{"compound": "bare, unpassivated (001) surface of the C54 polymorph of TiSi2", "system": "O atom (bonded to H and C, and to Ti of the surface) of intact adsorbed HCOOH, adsorption density 0.64 nm⁻²", "method": "RPBE ΔSCF on r²SCAN+rVV10 geometries", "remark": "its lab check passed, but had no case like this; the thin slab distorts; the surface is metastable, as it has a lower form", "binding energy of the O 1s photoemission line (zero at the Fermi level, calibrated using one measured line) [eV]": 533.86}
{"compound": "amorphous Al2O3 with 7.2 OH/nm²", "system": "reaction O-H* + Mo(NMe2)4 → O-Mo(NMe2)3* + HNMe2 (Mo(NMe2)4 = tetrakis(dimethylamido)molybdenum), surface cell area 1.11 nm²", "method": "HSE06-D3(BJ)//r²SCAN+rVV10", "remark": "r2SCAN+rVV10 missed its lab check on barriers; a lower path may exist; a lower, reacted state exists; a structure isn't fully relaxed; one patch of a glass that a learned potential made; the slab has a lower form", "activation energy E_a referenced to the adsorbed state [eV]": 0.39}
{"compound": "elementary step BBB* → B2* + B* at the Al/Ni-terminated (110) surface of NiAl", "method": "RPBE//rev-vdW-DF2", "remark": "the saddle has no imaginary mode on a rigid slab; the surface itself rearranges", "barrier height from the adsorbed reactant to the transition state [eV]": 1.40}
{"compound": "Ir(CH2CHCH2)* + O* -> Ir(CH2CCH2)* + OH* on Ir (111)", "method": "optB88-vdW//rev-vdW-DF2", "remark": "this method puts whole depositions too far uphill", "ΔE_r (each adsorbed species calculated separately) [eV]": 0.67}
{"compound": "orthorhombic antipolar ZrO2 (space group No. 61, Pbca) containing scandium on 6.25% of its cation sites and charge-balancing oxygen vacancies on 1.56% of its O sites", "system": "film constrained in plane to the (001) net of the polar phase, biaxially strained by +1%, own lowest-energy orientation, alloy modeled by one Zr30Sc2O63 SQS", "method": "r²SCAN+rVV10", "cell volume per cation [Å^3]": 33.94, "in-plane film stress, averaged over the two in-plane directions (tensile > 0) [GPa]": 2.9}
{"compound": "Si(100)-(2×1):H with one H on each dimer atom", "system": "etch step (*Ge)2(*GeH)SiH + H(g) → (*Ge)(*GeH)SiH2 + *Ge• (H• breaking the Si-Ge back bond, from the Si side; Ge in place of three of the site's Si neighbours), 1.18 nm² supercell", "method": "RPBE//r²SCAN+rVV10", "remark": "not checked against measurements", "reaction energy from the separated reactants to the product [eV]": -1.08}
{"compound": "amorphous TiO2 with 4.1 OH/nm²", "system": "reaction O-H* + HfCl4 → O-HfCl3* + HCl at a full inhibitor layer of acetylacetone (enol) (bound by Hacac + OH* → C5H7O2* + H2O; 2.0 per nm²), less one molecule per cell,, at a gas pressure of 10 Pa, in a 1.46 nm² simulation cell", "method": "transition-state theory on r²SCAN+rVV10", "remark": "not checked against measurements; one patch of a glass that a learned potential made; with estimated vibrations", "Arrhenius activation energy referenced to the adsorbed state at 250 °C [eV]": 0.76, "base-10 logarithm of the Arrhenius A factor for reaction from the adsorbed precursor state in s⁻¹ at 250 °C": 13.1, "base-10 logarithm of the unimolecular rate constant from the adsorbed state in s⁻¹ at 250 °C": 5.7, "log k_b (base 10, backward reaction, s⁻¹) at 250 °C": 7.5, "Arrhenius desorption energy E_des of the gaseous product, T = 250 °C [eV]": 0.41, "log₁₀ of the Arrhenius prefactor for desorption of the gaseous reaction product, in s⁻¹, at 250 °C": 15.8}
{"compound": "an isolated pair of neutral Ar and La atoms", "system": "lowest electronic state found, classical scattering by the repulsive part of the potential, by centre-of-mass energy", "method": "scalar-relativistic LDA", "remark": "not checked against measurements", "cross section for momentum transfer at an energy of 100 eV [Å²]": 4.84, "cross section for momentum transfer at an energy of 300 eV [Å²]": 2.86, "cross section for momentum transfer at an energy of 1000 eV [Å²]": 1.42, "cross section for momentum transfer at an energy of 3000 eV [Å²]": 0.699}
{"compound": "Rh", "space_group": "Fm-3m, cubic", "system": "under uniaxial tension along [100], all other stress components relaxed", "method": "r2SCAN", "remark": "not checked against measurements; run without spin, though a magnetic state lies lower at the highest stress; approximate; only a few wavevectors were tested", "ideal strength (true stress, limited by phonon instability) [GPa]": 27.9, "nominal tensile strain at the onset of instability [%]": 10.8}
{"compound": "TiN(111), with a full layer of O in the places of the next N, and H on one O in three", "system": "reaction OH* + Hacac → acac* + H2O (Hacac = acetylacetone (enol)), 0.93 nm² cell, gas at 10 Pa", "method": "transition-state theory on rev-vdW-DF2//r²SCAN+rVV10", "remark": "this method missed its lab check on sticking probabilities; a higher saddle may lie on the way", "log10(r_net / s⁻¹) per site at 150 °C, competing reactions neglected": -26.3, "log10(r_net / s⁻¹) per site at 250 °C, competing reactions neglected": -21.4, "log10(r_net / s⁻¹) per site at 350 °C, competing reactions neglected": -18.0, "log10(r_net / s⁻¹) per site at 450 °C, competing reactions neglected": -15.6}
{"compound": "bare Mo(110)", "system": "reaction Ru(tmm)(CO)3 → Ru(tmm)(CO)3* (between the inhibitors; Ru(tmm)(CO)3 = tricarbonyl(trimethylenemethane)ruthenium) at a full inhibitor layer of (dimethylamino)trimethylsilane (bound by SiMe3(NMe2) → SiC5H14N* + ½ H2; 2.0 per nm²), 1.54 nm² cell", "method": "rev-vdW-DF2//r²SCAN+rVV10", "remark": "not checked against measurements; its electronic state is in doubt; the inhibitors move aside, over an unknown barrier; the top may be a constrained point on the way into the layer", "activation energy E_a referenced to the adsorbed state [eV]": 0.75}
{"compound": "gaseous GeH(NMe2)2", "system": "name: bis(dimethylamido)hydridogermanium", "method": "ωB97M-V without VV10//ωB97X-D3(BJ)", "net dipole moment [D]": 0.70}